When Cl diffusing interstitially in copper in Fm-3m, No. 225 is calculated with r²SCAN + harmonic transition-state theory (remark: not checked against measurements; the small cell strains the interstitial, raising its energy; the small cell strains the saddle, raising its energy; most of the impurity would be trapped at vacancies, so a measured diffusivity would be lower), the log₁₀ D (D in m²/s) at 100 °C is -10.9, the log₁₀ D (D in m²/s) at 400 °C is -8.9, the log₁₀ D (D in m²/s) at 800 °C is -8.0, the activation energy for diffusion from the Arrhenius slope at 400 °C is 0.32 eV and the log₁₀ of the diffusivity prefactor in m²/s at 400 °C is -6.5.
When a Hf atom (bonded to 5 O at 1.90 to 2.31 Å; 2.3 Å from the defect's centre; 3.0 Å into the monoclinic HfO2(010) from the electrode's outer plane) at an O vacancy (2.0 Å into the monoclinic HfO2(010) from the electrode's outer plane) in a stack of TiN(001)/m-HfO2(010)/TiN(001) (+3.7 O/nm²) is calculated with r²SCAN ΔSCF (remark: atoms' shifts narrowly missed their lab check; one small model of the interface; a lower structure may be missing; a final state screened by an electron from the metal, up to 1 eV under the poorly screened one; the shift's zero is unsure by a few tenths of an eV; the frozen core made Hf's shifts 21% too large in test molecules), the BE(Hf 4f) − mean BE(Hf 4f in defect-free monoclinic HfO2(010), 3–5.5 Å from the metal) is -0.22 eV.
We ran HSE06 ΔSCF on r²SCAN+rVV10 geometries on a surface In atom (bonded to 4 O, and to O of the adsorbate; 1.1 Å below the adsorbate-free surface's top heavy atom) beside reacted acetic acid (split into C2H3O2 (on In and Zn) and H (on O)) on bare amorphous InGaZnO4 substrate (coverage 0.86 per nm²) (remark: its lab check passed, but had no case like this; one small patch, and a learned potential made the glass; its calibration, in a metal, may not carry over; other products may be lower) and found that its In 3d5/2 XPS binding energy referred to the vacuum level of the surface before adsorption and calibrated to a single measured peak is 450.96 eV.
We ran DD-PBE0 on HSE06 geometries on As on Si's site next to N on O's site in alpha-quartz SiO2 in P3221 (charge +1, spin 1/2, about C1 symmetry, nucleus: O with 2 Si at 1.60 to 1.62 Å, 2.67 Å from the atom with the most spin) and found that its isotropic ¹⁷O hyperfine constant A_iso is -4.02 MHz, its A_dip(¹⁷O) (A∥ = A_iso + 2A_dip) is -6.33 MHz, its ¹⁷O quadrupole coupling constant is -5.49 MHz and its net spin within the atom's Voronoi cell is 0.032 electrons.
We ran ωB97M-V//r²SCAN+rVV10 on the reaction Hf* + F* + C2H6(g) → Hf(C2H5)* + HF(g) at a top Hf atom (originally bonded to already come out onto the surface, 6.3 Å from its site, and has 6 F) on fluorinated m-HfO2(-111) with 18.3 F/nm² (in a rebuilt form of the surface, 1.31 nm² cell) (remark: not checked against measurements; the surface has many rebuilt forms, and lower ones may exist; the surface is metastable, as it has a lower form) and found that its reaction energy of ligand uptake is 2.32 eV.
We ran HSE06 on r²SCAN geometries on an O atom (bonded to 2 In and 1 Zn at 1.87 to 2.13 Å) in amorphous In-Zn-O with In:Zn = 1:1 (defect-free, quenched sample 4) (remark: such values missed their lab check; a learned potential made the glass) and found that its NQCC C_Q for ¹⁷O is 3.33 MHz.
We ran harmonic transition-state theory on optB88-vdW//rev-vdW-DF2 on the dissociation step Al(N(CH3)2)3Cl(ad) → Al(N(CH3)2)3(ad) + Cl(ad) on the Al/Rh-terminated RhAl(110) slab (remark: the same calculation in rev-vdW-DF2 missed its lab check on barriers) and found that its log10 of the forward rate constant in s⁻¹ at 200 °C is 3.2, its log10 of the forward rate constant in s⁻¹ at 300 °C is 5.1, its log10 of the forward rate constant in s⁻¹ at 400 °C is 6.4 and its log10 of the reverse rate constant in s⁻¹ at 300 °C, per site at unit coverages is 1.1.
We ran DD-PBE0 on r²SCAN geometries on an Na atom dissolved interstitially in amorphous Zr2Al2O7 (Fermi level at mid-gap) (remark: not checked against measurements; a learned potential made the glass) and found that its lowest-energy charge state is 1 e.
When the gas-phase reaction InH2(SMe) → InH2 + SMe is calculated with PBE0-D3(BJ), the d(In-S) to the leaving ligand in the reactant is 2.377 Å, the Wiberg-Mayer bond order to the leaving group (total) is 1.11, the inverse compliance constant of the breaking bond is 186 N/m, the Bader fragment charge of the leaving ligand before dissociation is -0.46 e and the electronic bond dissociation energy without fragment relaxation is 317 kJ mol⁻¹.
We ran PBEsol + non-self-consistent spin-orbit coupling on rescaled r²SCAN geometries on a freestanding [001]-oriented nanowire, 0.77 nm in diameter, of molybdenum disilicide in I4/mmm, No. 139 (27 atoms per repeat, as Mo9Si18) and found that its N(EF) is 0.518 states/(eV atom).
We ran optB88-vdW//rev-vdW-DF2 on the reaction Al(N(CH3)2)(CH3)* → Al(N(CH3)2)* + CH3* on W(110) (remark: this method puts whole depositions too far uphill) and found that its ΔEr (each adsorbed species calculated separately) is -0.02 eV.
When the reaction Ti(cyclo[CCHCHCHCH])Cl3* → TiCl3* + cyclo[CCHCHCHCH]* on Si-terminated TiSi(210) (axes b < c < a) is calculated with rev-vdW-DF2, the transition-state Ti–C bond length for the bond being broken is 3.80 Å, the ν_imag of the transition state (magnitude, slab frozen) is 45 cm^-1, the q_Bader(ads) at the TS is -1.70 e and the zero-point energy correction to the forward activation energy is 0.00 eV.
When substitutional Cu (CuC) in diamond (carbon) (charge +1, spin 1, about C3v symmetry, nucleus: C with 4 C at 1.54 to 1.56 Å, 2.95 Å from the atom with the most spin, mean of 3 alike) is calculated with DFT-HSE06, the A(¹³C) principal value (smallest in magnitude) is 2.58 MHz, the intermediate-magnitude principal value of the ¹³C hyperfine tensor is 3.90 MHz, the largest-magnitude principal value of the ¹³C hyperfine tensor is 4.28 MHz and the core polarisation term of the ¹³C isotropic HFCC is -0.82 MHz.
We ran B3LYP-D4/C-PCM on the aqueous cleavage of the Zr-O bond of Zr(OH)2F-OZr(OH)3 (a cluster model of ZrO2) by HF with H3O⁺ (3 further explicit waters, etchant at 1 mol/L, its parts already together, a path on which the metal first binds the new group) (remark: this method missed its lab check; the metal has fewer neighbors than in many solids, so may react far more easily than its film; the metal may hold too few waters; ωB97M-V's barriers on metals are below measured ones; forms with a further bridge, which can be much lower, were left out) and found that its ΔG at 25 °C from the lower to the upper of the two points defining the ωB97M-V barrier is 53.7 kJ mol⁻¹.
We ran rev-vdW-DF2 on Ni(cyclo[CCHCHCHCH])Cp adsorbed on Ni-terminated δ-Ni2Si(100) (axes b < a < c) and found that its nearest surface Si distance from adsorbate Ni is 2.32 Å, its shortest nickel-nickel bond from adsorbate to surface is 2.63 Å, its nearest surface Ni distance from adsorbate C is 2.09 Å, its longest C-C bond length in the adsorbate is 1.48 Å and its length of the longest Ni-C bond within the adsorbed species is 2.02 Å.
We ran r²SCAN+rVV10 on the reaction Cl* + Si2H6 → SiH3* + SiH3Cl on Si(100)-(2×1):Cl with one Cl per dimer atom (1.18 nm² cell) and found that its length of the new Si-Si bond in the product is 2.35 Å.
When polar orthorhombic (Pca21) ZrO2 with Sc on 6.25% of the cation sites and compensating vacancies on 1.56% of the O sites ((111) film at 0% biaxial strain, one quasi-random Zr30Sc2O63 cell, uniform polarization reversal through the tetragonal structure) is calculated with HSE06 on r²SCAN+rVV10 geometries (remark: not checked against measurements), the barrier height for polarization switching is 30.9 meV per formula unit.
When B substituting for Ga (BGa) in β-gallium oxide in C2/m, No. 12 (on the 4i site with 4 O neighbours at a mean 1.85 Å) is calculated with DD-RSH-CAM, the distance between B and its nearest neighbor O in the +2 charge state is 1.40 Å, the Δr(B) from the lattice site, q = +2 is 0.43 Å, the distance between B and its nearest neighbor O in the +1 charge state is 1.39 Å, the Δr(B) from the lattice site, q = +1 is 0.60 Å, the distance between B and its nearest neighbor O in the 0 charge state is 1.38 Å and the Δr(B) from the lattice site, q = 0 is 0.58 Å.
We ran DFT-r2SCAN on an O atom (bonded to 4 In; 3.78 Å from the defect) at interstitial H (charge +1; as a hydroxyl; nearest metals In at 2.4 Å, In at 2.6 Å, In at 2.7 Å, Zn at 2.7 Å and In at 3.1 Å) in amorphous indium gallium zinc oxide with an atomic ratio of In:Ga:Zn = 4:1:1 (remark: such values missed their lab check; a learned potential made the glass) and found that its NQCC C_Q for ¹⁷O is -1.38 MHz and its quadrupole asymmetry parameter η is 0.51.
When SiH3OC(CH3)(CHC(CH3)(O)) adsorbed on Rh(111) is calculated with detailed balance with unit sticking on r²SCAN+rVV10//rev-vdW-DF2 (remark: the same calculation in rev-vdW-DF2 missed its lab check on binding energies; a lower, chelated state may have been missed; some starts fell apart, so it may be short-lived; the slab's lower magnetic state isn't used), the log10 k_des(200 °C) in s⁻¹ is -6.0, the log10 k_des(300 °C) in s⁻¹ is -1.7 and the log10 k_des(400 °C) in s⁻¹ is 1.3.
When Y/Nb co-doped tetragonal ZrO2 (P42/nmc) with 3.12% Y and 3.12% Nb on the cation sites (stress-free, one quasi-random Zr30YNbO64 cell) is calculated with DFT-HSE06 (remark: the same calculation in r2SCAN+rVV10 missed its lab check), the mean static dielectric constant at fixed strain is 52.0, the lowest eigenvalue of the clamped static dielectric tensor is 19.0, the intermediate principal low-frequency dielectric constant at constant strain, ionic plus electronic is 66.4 and the greatest principal value of the static relative permittivity tensor at zero strain change is 70.6.
We ran transition-state theory on HSE06-D3(BJ)//r²SCAN+rVV10 on HfCl4 adsorbed on a full inhibitor layer of acetic acid (bound by AcOH + OH* → C2H3O2* + H2O; 5.4 per nm²), less one molecule per cell, on a-Al2O3 (7.2 OH/nm²) (1.11 nm² cell) (remark: not checked against measurements; one patch of a glass that a learned potential made; the reference layer relaxed to a lower form; the slab has a lower form; with estimated vibrations) and found that its activation energy for molecular desorption from the Arrhenius equation at 250 °C is 1.82 eV, its log10(k_des/s⁻¹) for molecular desorption at 150 °C is -3.5, its log10(k_des/s⁻¹) for molecular desorption at 250 °C is 0.7 and its log10(k_des/s⁻¹) for molecular desorption at 350 °C is 3.5.
When a free-standing 3.98 nm thick (0001) film of MoP in P-6m2 (25 atomic layers, both faces Mo-terminated) is calculated with PBEsol on rescaled r²SCAN geometries (remark: this method missed its lab check on elements' work functions), the work function is 4.17 eV.
When a native C interstitial paired with a H interstitial defect (C_i–H_i) in 4H-silicon carbide (4H polytype, charge +1, Cs symmetry, local vibrational mode: the 2nd highest of 6, mainly a stretch of C-C) is calculated with DFT-r2SCAN, the E_kin(atom)/E_kin(mode) for one C at 1.34 Å from the defect C is 0.54, the fractional contribution of the defect's carbon atom to the kinetic energy of the mode is 0.38, the fractional contribution of the defect's hydrogen atom to the kinetic energy of the mode is 0.07 and the inclination to the c axis of the motion of the carbon atom in the defect is 76 degrees.